Computed values

## KAuGe2 (P4/mmm)
optPBE-vdW results
volume: 43.9 Å³/atom

## Cd4Se5Sn (I-4)
GGA-PBEsol results
remark: without LO-TO splitting
highest zone-center phonon frequency: 182 cm-1

## Y2In2BN5 (R-3m)
HSE results
calculated band gap: 1.67 eV

## O3SnZn (R32)
PET-OMAD-S (machine-learned potential) results
remark: without LO-TO splitting
highest zone-center phonon frequency: 641 cm-1